According to RPBE, Zr incorporated on the Ru sublattice in CsCl-type RuAl (remark: not checked against measurements) has a relaxation volume of 10.9 Å³, a slope of the defect formation energy versus biaxial strain in the (001) plane (tensile positive) of -140 meV/% and a ∂E_form/∂ε for [100] uniaxial loading with free lateral relaxation, tensile strain positive of -48 meV/%.
At the DD-r2SCAN level, a defect pair of the H interstitial and C on the Si site in 4H-SiC (lowest-energy configuration for each charge state) (remark: not checked against measurements) shows a relaxation volume for q = +1, EF at the VBM of -3.6 Å³, a relaxation volume in charge state +1 with the Fermi level at the conduction band minimum of -3.1 Å³, a dE_f/dε_∥ ((001) biaxial strain, tension positive, charge state +1, EF = E_VBM) of -6 meV/%, a lowest slope of formation energy vs. tensile strain among defect orientations, uniaxial stress along [100], charge +1, Fermi level at the valence band maximum of -55 meV/% and a formation energy change per unit tensile strain under [100] uniaxial stress, highest value over orientations, q = +1, EF at the valence band maximum of 103 meV/%.
According to DD-r2SCAN, W incorporated on the Al sublattice in aluminum nitride AlN (lowest-energy configuration for each charge state) (remark: not checked against measurements) has a relaxation volume for q = +3, EF at the VBM of 6.9 Å³, a relaxation volume in charge state +3 with the Fermi level at the conduction band minimum of 28.0 Å³, a dE_f/dε_∥ ((001) biaxial strain, tension positive, charge state +3, EF = E_VBM) of 106 meV/% and a dE_f/dε (uniaxial stress ∥ [100], tensile ε > 0, q = +3, EF = E_VBM) of 38 meV/%.
According to DD-r2SCAN, a defect pair of C incorporated on the O sublattice and C incorporated on the O sublattice in monoclinic HfO2 in P21/c (lowest-energy configuration for each charge state) (remark: not checked against measurements) has a relaxation volume ΔV_rel of the 0 charge state of 8.4 Å³, a formation energy sensitivity to equibiaxial tensile strain in the (001) plane for the defect with charge 0, ∂E_form/∂ε of -47 meV/% and a strain derivative of the defect formation energy under uniaxial tension along [100], charge state 0 of 17 meV/%.
At the HSEsol level, a defect pair of substitutional As and substitutional As in Si (lowest-energy configuration for each charge state) shows a relaxation volume ΔV_rel of the 0 charge state of 4.7 Å³, a formation energy sensitivity to equibiaxial tensile strain in the (001) plane for the defect with charge 0, ∂E_form/∂ε of -36 meV/%, a lowest slope of formation energy vs. tensile strain among defect orientations, uniaxial stress along [110], charge 0 of -47 meV/% and a strain derivative of the defect formation energy for uniaxial stress along [110] (tensile strain positive), charge state 0, maximum over defect orientations of 14 meV/%.
At the HSE06 level, Mg on Ga's site next to a vacancy of N in wurtzite GaN in P63mc (in its lowest form at each charge) (remark: not checked against measurements) shows a relaxation volume for q = +2, EF at the VBM of 12.4 Å³, a relaxation volume in charge state +2 with the Fermi level at the conduction band minimum of 24.6 Å³, a dE_f/dε_∥ ((001) biaxial strain, tension positive, charge state +2, EF = E_VBM) of -299 meV/%, a lowest slope of formation energy vs. tensile strain among defect orientations, uniaxial stress along [100], charge +2, Fermi level at the valence band maximum of -117 meV/% and a formation energy change per unit tensile strain under [100] uniaxial stress, highest value over orientations, q = +2, EF at the valence band maximum of -94 meV/%.
At the PBEsol level, Zn on Pt's site in Pt in Fm-3m (remark: this method missed its lab check) shows a relaxation volume of -1.8 Å³, a slope of the defect formation energy versus biaxial strain in the (111) plane (tensile positive) of 25 meV/% and a ∂E_form/∂ε for [100] uniaxial loading with free lateral relaxation, tensile strain positive of 6 meV/%.
According to DD-r2SCAN, interstitial H next to interstitial H in beta-Si3N4 in P63/m (in its lowest form at each charge) (remark: not checked against measurements) has a relaxation volume ΔV_rel of the 0 charge state of 1.1 Å³, a formation energy sensitivity to equibiaxial tensile strain in the (001) plane for the defect with charge 0, ∂E_form/∂ε of -64 meV/% and a strain derivative of the defect formation energy under uniaxial tension along [100], charge state 0 of -18 meV/%.
At the PBEsol level, substitutional Ag in Ru (remark: this method missed its lab check) shows a relaxation volume of 2.7 Å³, a slope of the defect formation energy versus biaxial strain in the (001) plane (tensile positive) of -63 meV/% and a ∂E_form/∂ε for [100] uniaxial loading with free lateral relaxation, tensile strain positive of -23 meV/%.
According to DD-r2SCAN, an oxygen–lanthanum divacancy in hexagonal La2O3 in P-3m1 (lowest-energy configuration for each charge state) (remark: not checked against measurements) has a relaxation volume for q = -2, EF at the VBM of 7.3 Å³ and a relaxation volume in charge state -2 with the Fermi level at the conduction band minimum of 6.3 Å³.
At the r2SCAN level, a defect pair of the F interstitial and N incorporated on the O sublattice in quartz (SiO2) in P3221 (lowest-energy configuration for each charge state) (remark: not checked against measurements) shows a relaxation volume for q = +1, EF at the VBM of 9.0 Å³ and a relaxation volume in charge state +1 with the Fermi level at the conduction band minimum of 23.9 Å³.
At the PBEsol level, Hf incorporated on the Co sublattice in CaF2-type CoSi2 (remark: not checked against measurements) shows a relaxation volume of 15.5 Å³, a min. slope of formation energy vs. (001) in-plane biaxial tensile strain across orientational variants of the defect of -451 meV/%, a maximum dE_f/dε over defect orientations for biaxial tensile strain in the (001) plane of 5 meV/%, a dE_f/dε for uniaxial stress ∥ [100] (ε > 0 in tension, min. over orientations) of -140 meV/% and a rate of change of the formation energy with uniaxial-stress tensile strain along [100], highest value over orientations of 143 meV/%.
At the PBEsol level, substitutional Mo in α-Ti (remark: this method missed its lab check) shows a relaxation volume of -2.0 Å³, a slope of the defect formation energy versus biaxial strain in the (001) plane (tensile positive) of 7 meV/%, a dE_f/dε for uniaxial stress ∥ [100] (ε > 0 in tension, min. over orientations) of -63 meV/% and a rate of change of the formation energy with uniaxial-stress tensile strain along [100], highest value over orientations of 35 meV/%.
According to HSE06, Cu on Si's site in Si2N2O in Cmc21 (in its lowest form at each charge) (remark: not checked against measurements) has a relaxation volume for q = -1, EF at the VBM of 8.0 Å³ and a relaxation volume in charge state -1 with the Fermi level at the conduction band minimum of -1.2 Å³.
According to r2SCAN, H(i) diffusion in titanium nitride Ti2N in P42/mnm (rate-limiting transition state for 3D diffusion, H with 4 Ti and 2 N neighbors) (remark: rough, from a coarse k-mesh) has a relaxation volume of 2.3 Å³.
According to r2SCAN, the Fe interstitial in indium gallium zinc oxide InGaZnO4 in P2/m (ordered cation arrangement, most stable configuration along its hopping path) (remark: not checked against measurements) has a relaxation volume for q = +3, EF at the VBM of 25.0 Å³ and a relaxation volume in charge state +3 with the Fermi level at the conduction band minimum of 34.5 Å³.
At the RPBE level, substitutional In in Ag (remark: the same calculation in PBEsol missed its lab check) shows a relaxation volume of 4.3 Å³, a slope of the defect formation energy versus biaxial strain in the (111) plane (tensile positive) of -23 meV/% and a ∂E_form/∂ε for [100] uniaxial loading with free lateral relaxation, tensile strain positive of -3 meV/%.
According to r2SCAN, O migration by the interstitial mechanism in RhAl in Pm-3m (at the highest saddle for diffusion in three dimensions, O next to 3 Al and 2 Rh) (remark: rough, from a coarse k-mesh) has a relaxation volume of 11.6 Å³.
At the PBEsol level, the O interstitial in CuAu-I ordered In0.5Ga0.5As (atomically ordered alloy, minimum-energy site along the migration pathway) (remark: a rival form or path lies close; not checked against measurements) shows a relaxation volume ΔV_rel of the 0 charge state of 13.1 Å³.
According to r2SCAN, a defect pair of a missing Ni atom and Pd incorporated on the Ni sublattice in MnP-type NiSi (most stable configuration on the diffusion path) (remark: a rival form or path lies close; not checked against measurements) has a relaxation volume of 1.5 Å³.
At the r2SCAN level, substitutional Zr in Ge (lowest-energy configuration for each charge state) shows a relaxation volume ΔV_rel of the 0 charge state of 6.3 Å³, a formation energy sensitivity to equibiaxial tensile strain in the (001) plane for the defect with charge 0, ∂E_form/∂ε of -37 meV/%, a lowest slope of formation energy vs. tensile strain among defect orientations, uniaxial stress along [110], charge 0 of -68 meV/% and a strain derivative of the defect formation energy for uniaxial stress along [110] (tensile strain positive), charge state 0, maximum over defect orientations of 33 meV/%.
According to HSE06, a defect pair of the H interstitial and a missing O atom in ordered Hf0.5Zr0.5O2 in Pc (chemically ordered alloy, most stable configuration at every charge state) (remark: not checked against measurements) has a relaxation volume for q = -2, EF at the VBM of 2.2 Å³ and a relaxation volume in charge state -2 with the Fermi level at the conduction band minimum of -1.3 Å³.
According to DD-r2SCAN, Al on C's site next to As on C's site in C in Fd-3m (in its lowest form at each charge) has a relaxation volume for q = +2, EF at the VBM of 17.3 Å³, a relaxation volume in charge state +2 with the Fermi level at the conduction band minimum of 19.0 Å³, a dE_f/dε_∥ ((001) biaxial strain, tension positive, charge state +2, EF = E_VBM) of -903 meV/%, a lowest slope of formation energy vs. tensile strain among defect orientations, uniaxial stress along [110], charge +2, Fermi level at the valence band maximum of -601 meV/% and a formation energy change per unit tensile strain under [110] uniaxial stress, highest value over orientations, q = +2, EF at the valence band maximum of -294 meV/%.
At the r2SCAN level, a defect pair of O incorporated on the As sublattice and Cu incorporated on the Ga sublattice in gallium arsenide GaAs (lowest-energy configuration for each charge state) shows a relaxation volume ΔV_rel of the 0 charge state of -20.2 Å³, a biaxial strain coefficient of the defect formation energy ((001) plane, tensile positive), lowest value over all orientations, charge state 0 of 71 meV/%, a (dE_f/dε_∥)_max over orientations, (001) biaxial strain, tension positive, q = 0 of 121 meV/%, a lowest slope of formation energy vs. tensile strain among defect orientations, uniaxial stress along [110], charge 0 of 11 meV/% and a strain derivative of the defect formation energy for uniaxial stress along [110] (tensile strain positive), charge state 0, maximum over defect orientations of 108 meV/%.